{"compound": "Al0.8125In0.1875N/Ga0.4375Al0.5625N heterojunction on a (0001) GaN substrate", "method": "HSE06 + SOC", "remark": "the electron barrier from the first layer into the second missed its lab check", "calculated energy gap of Al0.8125In0.1875N [eV]": 3.908}
{"compound": "In0.375Al0.5Ga0.125N/GaN heterojunction on a (10−10) GaN substrate", "method": "HSE06 + SOC", "remark": "the electron barrier from the first layer into the second missed its lab check", "calculated energy gap of In0.375Al0.5Ga0.125N [eV]": 2.808}
{"compound": "GaP0.625Sb0.375/Ge0.96875Sn0.03125 on Ge(110)", "method": "HSE06 + SOC", "remark": "the hole barrier from the first layer into the second missed its lab check", "calculated energy gap of GaP0.625Sb0.375 [eV]": 1.361}